First-principles data

GeO2 (amorphous), one HF molecule, lowest-energy site in one cell, centered 2.54 Å from the nearest atom of the pristine glass, shortest contact H–O 1.59 Å
functional: r2SCAN+rVV10
remark: not checked against measurements; a learned potential made the glass
E_sol (vs. free gas, < 0 if bound): -0.64 eV
change in zero-point energy on dissolution: 0.08 eV

AlN(0001) with OH (θ = 3/4) and H2O (θ = 1/4) coadsorbed on separate top-layer Al atoms, surface O atom (bonded to 2 H; accepting an H bond from O, donating 2 H bonds to O; 1.5 Å above the adsorbate-free surface's top heavy atom) beside reacted acetic acid (split into C2H3O2 (on Al) and H (on O)), θ = 1.00 nm⁻²
functional: PBEsol ΔSCF on r2SCAN+rVV10 geometries
remark: its lab check passed, but had no case like this; the slab has an unscreened polarization field; the surface is metastable, as it has a lower form; the slab's own field lowers the top's lines by roughly 0.55 eV against the substrate's; other products may be lower
O 1s binding energy (referenced to the vacuum level of the adsorbate-free surface, calibrated to one measured line): 537.42 eV

Cl stripping from SiClN(C(CH3)(NCH(CH3)2))(CH(CH3)2)* to SiN(C(CH3)(NCH(CH3)2))(CH(CH3)2)* + Cl* on NiSi(010) with Ni/Si termination (axes b < a < c)
functional: harmonic transition-state theory on rev-vdW-DF2
remark: this method missed its lab check on barriers; the surface itself rearranges
common logarithm of the rate constant of the back reaction in s⁻¹ per site, at 300 °C and unit coverages: 3.0

aqueous hydrolysis, with H3PO4 assisting, of the Si-O bond joining SiH(CH3)2 and OSiH3 in a silylated-oxide or low-k-film cluster model, explicit solvation by 3 further H2O, 1 mol dm⁻³ etchant, by an associative mechanism
functional: ωB97M-V/SMD//B3LYP-D4
remark: this method missed its lab check
Δ‡G at 25 °C (greatest increase from the reactants or any preceding local minimum): 94.3 kJ mol⁻¹
lg(k/s⁻¹) per bond from Eyring theory at 25 °C and c(etchant) = 1 mol/L: -3.7
decimal logarithm of the second-order Eyring rate coefficient per bond in dm³ mol⁻¹ s⁻¹ at 25 °C and infinite dilution: -3.7

hexagonal Ta2AlC (space group No. 194), vacancy-mediated Mn diffusion, on the Al sublattice, in a pair with one Al vacancy
functional: PBEsol on r2SCAN geometries
remark: the same calculation in r2SCAN missed its lab check; diffusion in real samples may be far faster
Q with thermal equilibrium vacancies (relative to bulk Al): 3.97 eV

amorphous In-Ga-Zn-O (In:Ga:Zn = 3:2:1), O atom (neighbours Ga at 1.88 Å (which has 4 O), Zn at 2.07 Å (4 O), In at 2.10 Å (4 O), Zn at 2.49 Å (5 O); 2.48 Å from the defect) at an O vacancy (charge +2; the missing O was bonded to 1 In, 1 Ga and 2 Zn; nearest metals In at 2.2 Å, Zn at 2.3 Å, Ga at 2.5 Å, Zn at 2.6 Å and In at 3.6 Å)
functional: r2SCAN with a full core hole
remark: such values missed their lab check; a learned potential made the glass; includes a lasting rearrangement of the glass
O K-edge absorption onset shift relative to the same atom without the defect: -0.05 eV
change in oxygen K-edge X-ray absorption centroid energy from that of the same atom without the defect: -0.39 eV

gas-phase silylation Ni(Me-amd)2 + SiH4 → Ni(Me-amd)(SiH3) + HMe-amd, HMe-amd: N,N'-dimethylacetamidine, Me-amd: N,N'-dimethylacetamidinate
functional: ωB97X-D3(BJ)
distance between the Ni and N atoms of the reacting bond in the first reactant: 1.92 angstrom
Mayer bond order of the reacting Ni-N bond in the first reactant: 1.21
q(Ni) (Hirshfeld, reactant 1): 0.18 e
bond distance d(H–Si) (reactant 2, reacting bond): 1.48 angstrom
Mayer bond order of the reacting H-Si bond in the second reactant: 0.96

water-only wet etch step on an oxidized Ta nitride surface (cluster TaO(OH)2-NHTaO(OH)2, Ta-N bond hydrolyzed), hydrolysis pathway, in pure water, 3 extra water molecules treated explicitly
functional: LC-ωPBE-D3(BJ)/SMD//B3LYP-D4
remark: this method missed its lab check; includes the metal's uptake of water; the metal may hold too few waters; forms with a further bridge, which can be much lower, were left out
G(reactant complex) − G(separated reactants) at 25 °C: -129.6 kJ mol⁻¹
Gibbs free energy of activation for Ta–N bond cleavage at 25 °C relative to the separated reactants: -81.1 kJ mol⁻¹
G_rel of the product complex (25 °C, reference: infinitely separated reactants): -171.0 kJ mol⁻¹

aqueous Zr-O scission with H3PO4 as the etching species (Zr(OH)3-OZr(OH)3 cluster for ZrO2), 2 additional explicit waters, etchant concentration 1 mol/L, via initial coordination of the entering group to the metal
functional: ωB97M-V/SMD//B3LYP-D4
remark: this method missed its lab check; includes the metal's uptake of water; the metal may hold too few waters; forms with a further bridge, which can be much lower, were left out
Gibbs free energy at 25 °C of the 3rd intermediate (bond uncleaved, newly coordinated non-aqua ligand on the metal) minus that of the isolated reactants: -140.4 kJ mol⁻¹
ΔG(isolated reactants → Zr–O cleavage TS4) at 25 °C: -89.8 kJ mol⁻¹
G_rel of the product complex (25 °C, reference: infinitely separated reactants): -92.5 kJ mol⁻¹

uncovered (100) face of Si0.5Ge0.5, reconstructed into asymmetric dimers with primitive (2×2) periodicity, N atom (bonded to 2 H and C, and to Si of the surface) of intact adsorbed aniline, θ = 0.82 nm⁻²
functional: HSE06 ΔSCF on r2SCAN+rVV10 geometries
remark: one random arrangement of the alloy
N 1s binding energy (referenced to the vacuum level of the adsorbate-free surface, calibrated to one measured line): 406.38 eV

ruthenium (0001) bearing a complete H adlayer in the fcc positions, C atom (bonded to 3 H, and to Ru of the surface) of intact adsorbed CH3, θ = 0.99 nm⁻²
functional: PBEsol ΔSCF on r2SCAN+rVV10 geometries
remark: at best metastable, as a reacted form is lower
EB(C 1s) (EF = 0, calibrated to one experimental line): 282.85 eV

monoclinic hafnium dioxide, complex of In incorporated on the Hf sublattice and Zr incorporated on the Hf sublattice (In_Hf–Zr_Hf), charge -1, atom: In with 7 O at 2.10 to 2.39 Å, part of the defect
functional: r2SCAN meta-GGA
ground-state partial charge on indium from Bader analysis: 2.01 e

gaseous WCl5, name: tungsten pentachloride
functional: binary-encounter-Bethe (BEB) theory on G0W0 levels//ωB97X-D3(BJ)
remark: not checked against measurements
total electron ionization cross section at 70 eV: 21.8 Å²
total electron ionization cross section at 100 eV: 20.9 Å²
total electron ionization cross section at 200 eV: 16.1 Å²
total electron ionization cross section at 500 eV: 9.26 Å²
total electron ionization cross section at 1000 eV: 5.56 Å²

H elimination from adsorbed SiH3Cl to adsorbed SiH2Cl on Si-terminated PtSi(011) (lattice axes b < a < c) carrying 17.7 Pt/nm², 1.58 nm² of surface per periodic cell
functional: harmonic transition-state theory on optB88-vdW//rev-vdW-DF2
remark: the same calculation in rev-vdW-DF2 missed its lab check on clean surfaces' barriers; the path may rise further; only an estimate, as no saddle converged; further bonds break past the saddle
log10 of the reactive uptake coefficient per gas-surface collision at T = 300 °C: 0.0

YF3(010), ligand transfer F* + BCl3 → Cl* + BFCl2, which hands Cl to a top Y atom (originally bonded to 8 F), 1.66 nm² cell
functional: rev-vdW-DF2//r2SCAN+rVV10
remark: not checked against measurements
energy of the lowest-energy bound state located relative to the separated reactants: -1.19 eV
energy change from the most tightly bound state found to the separated products: 0.80 eV

F_O defect in a-Ga-Zn-O (Ga/Zn = 2/1), +1 charge state, F as fluoride coordinated to Ga (1.86 Å) and Zn (2.22 Å)
functional: r2SCAN meta-GGA
remark: a learned potential made the glass
largest harmonic vibrational wavenumber with only the defect atoms free to move: 442 cm⁻¹
q_Bader of that F: -0.79 e

cubic indium sesquioxide, complex of Zn incorporated on the In sublattice and an In vacancy (Zn_In–V_In), most stable geometry for each charge state
functional: DD-r2SCAN
remark: not checked against measurements
trace of the relaxation volume tensor for q = -1, EF at the VBM: -1.5 Å³
relaxation volume for q = -1, EF at the CBM: -7.2 Å³

trigonal Cu2Al3 (space group No. 164), isolated [0001] nanowire with a diameter of 1.09 nm, made, periodic Al19Cu13 cell of 32 atoms, current parallel to the wire, at 300 K
functional: RPBE on rescaled r2SCAN geometries
remark: not checked against measurements
ballistic conductance Gb with EF shifted by -0.2 eV: 6.06 G₀
ballistic conductance Gb with EF shifted by -0.1 eV: 7.04 G₀
ballistic conductance Gb with EF shifted by +0.1 eV: 8.35 G₀
ballistic conductance Gb with EF shifted by +0.2 eV: 7.56 G₀

Nb at the Cu(111)/TaN(0001) coincidence interface with Ta-terminated WC-type TaN, one impurity atom per 0.66 nm², near-coincidence match of 4:3 surface cells, in-plane rotation 30°, misfit accommodated by straining TaN -0.6% and -0.6%
functional: r2SCAN meta-GGA
remark: not checked against measurements; an idealized interface, with no sites tried inside the TaN
segregation energy at the preferred site with respect to the substitutional position in bulk Cu (negative = exothermic): -0.77 eV

α-Al2O3 (space group R-3c), N on O's site next to a vacancy of O, charge +3, C2 symmetry, local vibrational mode: the only one
functional: r2SCAN meta-GGA
remark: its lab check passed, but had no case like this
ν_harm(¹⁵N) − ν_harm(¹⁴N) for isotopic substitution of the defect N: -28.0 cm⁻¹

Ge(111) surface with each topmost Ge atom bonded to one H atom, etch step (*Ge)SiH2Cl + H2O(g) → *GeH + SiH2Cl(OH)(g) (H2O breaking the last Si-Ge back bond), computational cell spanning 1.25 nm² in the surface plane
functional: r2SCAN+rVV10
difference in outward supercell dipole between the transition state and the starting surface (TS minus surface): 0.20 e Å
Hirshfeld charge of the reacting Ge in the TS: -0.08 e
Hirshfeld charge of the reacting Si in the TS: 0.37 e
Hirshfeld charge of the reacting O in the TS: -0.12 e
Hirshfeld charge of the reacting H in the TS: 0.12 e
change in outward dipole moment per cell after the reaction step and removal of any gaseous product, relative to the surface before the step: 0.09 e Å

a-GaF3, reaction Ga(C2H5)3* → Ga vacancy + Ga(C2H5)3(g) at a top Ga atom (originally bonded to 5 F), simulation cell with a 1.39 nm² cross-section parallel to the surface
functional: ωB97M-V//r2SCAN+rVV10
remark: not checked against measurements; a state may be metastable; one site of one small amorphous model
etch product desorption energy: 2.18 eV

aqueous [Sn(C6H4O2)(OH)]⁻, distorted trigonal pyramidal, singlet, ligand bound by 2 phenolic O; ligand, in any protonation state: catecholate
functional: B3LYP-D4/C-PCM with no outer waters
d(Sn–O_phenolic): 2.158 angstrom
Sn–OOH distance: 2.116 angstrom

amorphous indium gallium oxide with an atomic In:Ga ratio of 3:1, Ga atom (bonded to 4 O at 1.83 to 1.89 Å), quenched structure 8, no defects
functional: r2SCAN with semicore states
remark: such values missed their lab check; a learned potential made the glass
⁷¹Ga NMR quadrupolar coupling parameter C_Q: 27.1 MHz

polar orthorhombic ZrO2 whose cation sites are 6.25% La and 6.25% Sc, with 3.12% of the O sites vacant to compensate, zero external stress, random alloy modelled by one Zr28La2Sc2O62 SQS
functional: r2SCAN meta-GGA
remark: not checked against measurements; a more distorted form of the stress-free polar phase is lower
bulk modulus (Voigt–Reuss–Hill average): 191 GPa
VRH shear modulus: 87 GPa

[Co(C3H2O4)2(H2O)2]⁻(aq), octahedral, singlet, ligand bound by 4 carboxyl O; ligand, in any protonation state: malonate
functional: ωB97M-V/SMD//B3LYP-D4 with 12 explicit outer waters
net intrinsic atomic orbital charge of the outer-sphere water molecules: -0.19 e

1T-hafnium disulphide (space group No. 164), Bi incorporated on the S sublattice (Bi_S)
functional: r2SCAN+rVV10 with HSE06 band edges
remark: spin-orbit coupling matters here, and is left out; a charge may not be stable; this method missed its lab check
(4+/3+) thermodynamic transition level above the valence band edge: 0.44 eV
(4+/3+) thermodynamic transition level below the conduction band edge: 1.41 eV
(+/0) thermodynamic transition level above the valence band edge: 1.25 eV
donor ionization energy (+/0): 0.60 eV
acceptor ionization energy (0/-): 1.33 eV
(0/-) thermodynamic transition level below the conduction band edge: 0.52 eV

amorphous Ga-Zn oxide (Ga:Zn = 1:2), O atom (bonded to 1 Ga and 2 Zn; to 1 Ga and 3 Zn without the defect; 1.42 Å from the defect) at interstitial H (charge -1; as a hydroxyl; nearest metals Zn at 2.2 Å, Zn at 2.4 Å, Zn at 2.4 Å, Zn at 2.5 Å and Zn at 2.6 Å)
functional: r2SCAN meta-GGA
remark: not checked against measurements; a learned potential made the glass; metals trap two of the electrons, and in HSE06 such forms are almost never as stable as charge +1; includes a lasting rearrangement of the glass; without the cell's charged background, about 0.2 eV higher per unit of positive charge; with the core hole its sign may differ
initial-state O 1s core-level shift (CLS) from the mean O binding energy in the defect-free film: -0.24 eV
initial-state ΔBE(O 1s) vs. the same atom without the defect: -0.28 eV

amorphous indium zinc oxide with an atomic In:Zn ratio of 5:1, Zn atom (bonded to 4 O at 1.94 to 2.07 Å), quenched structure 3, no defects
functional: LAK on r2SCAN geometries
remark: such values missed their lab check; a learned potential made the glass
⁶⁷Zn quadrupole coupling C_Q (eQV_zz/h): -14.3 MHz

Au diffusion along the coincidence interface of Cu(111) with Ti-terminated TiN(111), matched at 4:3 surface cells, rotated by 30°, TiN strained by -2.4% and -2.4%
functional: r2SCAN meta-GGA
remark: this method missed its lab check; an idealized interface
Q along [-101] (formation + migration): 1.47 eV
Q along [1-21] (formation + migration): 1.47 eV

oxygen vacancy with incorporated hydrogen near the interface between amorphous ZrO2 and the amorphous SiO2 beneath it, z = 0.3 Å into amorphous ZrO2, with z = 0 at interface 1
functional: HSE06 hybrid DFT
remark: one site in one model; the passivant doesn't stay bonded at the defect
total spin moment in charge state +3: 0.00 μB
shortest bond distance from the H atom, to a neighbouring O, charge state +3: 0.974 angstrom
IAO partial charge on H (charge state +3): 0.39 e

SiO2(101) (α-cristobalite, single SiOH: 4.9 nm⁻²), O atom (in ClHO2V; bonded to V) of the adsorbed product of the step O-VOCl2* + H2O → O-VOCl(OH)* + HCl (earlier: VOCl3 binds at O-H and loses Cl as HCl), θ = 0.61 nm⁻²
functional: r2SCAN on r2SCAN+rVV10 geometries
remark: the product may have lower forms
Bader effective charge of oxygen in the ground state: -0.73 e
Bader atomic charge q(O) in the core-hole final state, hole charge counted: -0.46 e
change in adsorbate Bader electron population from the ground state to the core-hole state (overestimates electron transfer): 0.27